Simulation summary

r2SCAN meta-GGA predicts that Ni4AlAs3 (P-6m2) has a partial DOS of Ni 3d states at E_F per eV and Ni atom of 0.71, a partial DOS of Al 3p states at E_F per eV and Al atom of 0.21, a partial DOS of As 4s states at E_F per eV and As atom of 0.065 and a partial DOS of As 4p states at E_F per eV and As atom of 0.44.
r2SCAN meta-GGA predicts that SrBiO₃ (R3̄, #148) has a partial DOS of Sr 4d states at E_F per eV and Sr atom of 0.014, a partial DOS of Bi 6s states at E_F per eV and Bi atom of 0.091, a partial DOS of Bi 6p states at E_F per eV and Bi atom of 0.005 and a partial DOS of O 2p states at E_F per eV and O atom of 0.080.
r2SCAN meta-GGA predicts that CePd₂Al₃ (P6/mmm, #191) has a partial DOS of Ce 5d states at E_F per eV and Ce atom of 0.60, a partial DOS of Ce 4f states at E_F per eV and Ce atom of 1.30, a partial DOS of Pd 4d states at E_F per eV and Pd atom of 0.18 and a partial DOS of Al 3p states at E_F per eV and Al atom of 0.34.
r2SCAN meta-GGA predicts that Mn₃Pd₄Pt (Cmmm, #65) has a partial DOS of Mn 3d states at E_F per eV and Mn atom of 0.19, a partial DOS of Pd 4d states at E_F per eV and Pd atom of 0.23 and a partial DOS of Pt 5d states at E_F per eV and Pt atom of 0.52.
r2SCAN+rVV10 gives Ni₂VSe₃ (P2₁/m, #11) a partial DOS of Ni 3d states at E_F per eV and Ni atom of 0.74, a partial DOS of V 3d states at E_F per eV and V atom of 0.45 and a partial DOS of Se 4p states at E_F per eV and Se atom of 0.31.
r2SCAN meta-GGA predicts that Pt₂Ga (Pmma, #51) has a partial DOS of Pt 5d states at E_F per eV and Pt atom of 0.18, a partial DOS of Ga 4s states at E_F per eV and Ga atom of 0.010 and a partial DOS of Ga 4p states at E_F per eV and Ga atom of 0.050.
r2SCAN meta-GGA gives ScHfPd₄Si₂ (Amm2, #38) a partial DOS of Sc 3d states at E_F per eV and Sc atom of 0.50, a partial DOS of Hf 5d states at E_F per eV and Hf atom of 0.61, a partial DOS of Pd 4d states at E_F per eV and Pd atom of 0.21 and a partial DOS of Si 3p states at E_F per eV and Si atom of 0.41.
r2SCAN meta-GGA predicts that Dy₂Pt₇In₁₆ (Cmmm, #65) has a partial DOS of Dy 5d states at E_F per eV and Dy atom of 0.72, a partial DOS of Pt 5d states at E_F per eV and Pt atom of 0.21, a partial DOS of In 5s states at E_F per eV and In atom of 0.060 and a partial DOS of In 5p states at E_F per eV and In atom of 0.34.